Simulation summary

* niobium (Nb) (Im-3m, #229), F–vacancy complex: RPBE on rescaled r²SCAN geometries (remark: not checked against measurements) log10 of the vacancies per host atom needed to trap half of the F (100 °C) -23.9, log10 of the vacancies per host atom needed to trap half of the F (400 °C) -13.4, log10 of the vacancies per host atom needed to trap half of the F (800 °C) -8.6
* hafnium carbide (HfC) (Fm-3m, #225), F bound to the Hf vacancy: PBEsol on rescaled r²SCAN geometries (remark: not checked against measurements; the lone vacancy reconstructs, with host C displaced off the lattice sites) log10 of the vacancies per host atom needed to trap half of the F (100 °C) -69.7, log10 of the vacancies per host atom needed to trap half of the F (400 °C) -38.2, log10 of the vacancies per host atom needed to trap half of the F (800 °C) -23.6
* Ta2AlC (P63/mmc, #194), F bound to the Ta vacancy: PBEsol on rescaled r²SCAN geometries (remark: not checked against measurements) log10 of the vacancies per host atom needed to trap half of the F (100 °C) -12.2, log10 of the vacancies per host atom needed to trap half of the F (400 °C) -7.0, log10 of the vacancies per host atom needed to trap half of the F (800 °C) -4.5
* RuO2 (P42/mnm), F trapped at a vacancy of Ru: RPBE on rescaled r²SCAN geometries (remark: not checked against measurements; run without spin, though r2SCAN would give the crystal moments) log10 of the vacancies per host atom needed to trap half of the F (100 °C) -26.6, log10 of the vacancies per host atom needed to trap half of the F (400 °C) -14.6, log10 of the vacancies per host atom needed to trap half of the F (800 °C) -9.1
* tantalum diboride (TaB2) (P6/mmm, #191), F bound to the Ta vacancy: PBEsol on rescaled r²SCAN geometries (remark: not checked against measurements; the real crystal is probably full of vacancies, unlike this ideal one) log10 of the vacancies per host atom needed to trap half of the F (100 °C) -52.9, log10 of the vacancies per host atom needed to trap half of the F (400 °C) -29.7, log10 of the vacancies per host atom needed to trap half of the F (800 °C) -19.0
* nickel disilicide (NiSi2) (Fm-3m, #225), F bound to the Ni vacancy: r²SCAN+rVV10 on rescaled r²SCAN geometries (remark: not checked against measurements) log10 of the vacancies per host atom needed to trap half of the F (100 °C) -11.9, log10 of the vacancies per host atom needed to trap half of the F (400 °C) -7.3, log10 of the vacancies per host atom needed to trap half of the F (800 °C) -5.1